Formula; System; Functional; Remark; Result
bare amorphous HfO2; "reaction [C6H6N]* + MoO2Cl2 → Cl* + [C6H6N]MoO2Cl at a full inhibitor layer of aniline (bound by aniline → C6H6N* + H*; 1.7 per nm²), 1.19 nm² cell"; optB88-vdW//r2SCAN+rVV10; "not checked against measurements; one patch of a glass that a learned potential made"; "reaction energy (from the separated reactants to the adsorbed products) -1.04 eV; reaction energy (from the separated reactants to the separated products) -0.18 eV"
methylated amorphous SiO2 with 2.8 × 10¹⁴ Si-CH3/cm² and 1.4 × 10¹⁴ OH/cm² (SiOCH model); dicobalt hexacarbonyl tert-butylacetylene adsorbed, cell footprint 1.45 nm², gas pressure set to 10 Pa; transition-state theory on ωB97M-V//r2SCAN+rVV10; "not checked against measurements; its electronic state is in doubt; one patch of a glass that a learned potential made; the slab may have a lower form"; log10 of the equilibrium fractional coverage by the intact molecule, ignoring reactions (250 °C) -7.6
bare (111) face of copper; "bis(ethylcyclopentadienyl)ruthenium adsorbed on a full inhibitor layer of butylsilane (bound by SiH3(nBu) → SiC4H11* + ½ H2; 6.1 per nm²), 1.48 nm² periodic slab model"; r2SCAN+rVV10; -; "shortest distance from the molecule's H to an inhibitor's H 2.18 Å; height of the precursor's Ru above the undisturbed layer's top heavy atom 4.2 Å; net Bader charge of the adsorbed molecule 0.00 e"
bare (110) face of tungsten; "reaction WF6 → WF5* + F* at a full inhibitor layer of acetic acid (bound by AcOH → C2H3O2* + ½ H2; 7.4 per nm²), cell footprint 1.48 nm², gas pressure set to 10 Pa"; transition-state theory on r2SCAN+rVV10; "not checked against measurements; from a constrained structure, not a true saddle; the adsorbed precursor is ionized, so this holds only at about one per cell; the inhibitors move aside, over an unknown barrier; the top may be a constrained point on the way into the layer; with estimated vibrations"; "Arrhenius activation energy of the reaction from the adsorbed state (400 °C) 2.77 eV; log10 of the prefactor of the reaction from the adsorbed state in s⁻¹ (400 °C) 11.4; log10 of the rate constant of the reaction from the adsorbed state in s⁻¹ (400 °C) -9.4; log10 of the forward rate per site in s⁻¹, ignoring the reverse reaction (400 °C) -14.5"
bare Ru(0001); "reaction C8H20NSi* → CH2* + C7H18NSi* at a full inhibitor layer of butyl(dimethylamino)dimethylsilane (bound by SiMe2(nBu)(NMe2) → SiC8H20N* + ½ H2; 1.9 per nm²), 1.57 nm² cell"; r2SCAN+rVV10; -; "Bader charge of the reacting Si atom at the transition state 2.71 e; Bader charge of the reacting C atom at the transition state -0.96 e; Bader charge of the reacting N atom at the transition state -1.40 e"
clean (100) surface of TiN; "reaction [C4H9S]* + CCTBA → [C4H9S]Co2(CO)5(C6H10)* + CO (CCTBA = dicobalt hexacarbonyl tert-butylacetylene) at a full inhibitor layer of butanethiol (bound by BuSH → C4H9S* + ½ H2; 5.6 per nm²), less one molecule per cell,, 1.78 nm² periodic slab model"; optB88-vdW//r2SCAN+rVV10; "not checked against measurements; a structure isn't fully relaxed; from a constrained structure, not a true saddle; its electronic state is in doubt; the reference layer relaxed to a lower form"; activation barrier (from the adsorbed state) 4.51 eV